Calculated properties

Rh self-diffusion along the Σ5 (001) twist grain boundary in fcc Rh by GGA-PBEsol (remark: the same calculation in r2SCAN missed its lab check) → V_Rh migration barrier along [310] 0.37 eV, V_Rh migration barrier along [-130] 0.38 eV
Rh self-diffusion along the coincidence interface of Rh(111) with TiN(001), commensurate 16:11 interface supercell, rotated 4.3°, TiN strained 2.4%/-0.8% by r²SCAN (remark: this method missed its lab check; an idealized interface) → V_Rh migration barrier along [-101] 0.98 eV, V_Rh migration barrier along [1-21] 0.98 eV, self-interstitial migration barrier along [-101] (Rh) 0.81 eV, self-interstitial migration barrier along [1-21] (Rh) 0.81 eV